Computed values

Within DFT (r2SCAN), Eu2BrClF2 (space group P4mm) is found to have a specific heat at constant volume at 298 K of 0.309 J/(g K).
Within r2SCAN+U, LaTi(PO4)2 (space group C2, monoclinic) (temperature: 600 K) is found to have a frequency at 50% cumulative lattice thermal conductivity for 100 nm grains of 79 1/cm and a frequency at 90% cumulative lattice thermal conductivity for 100 nm grains of 463 1/cm.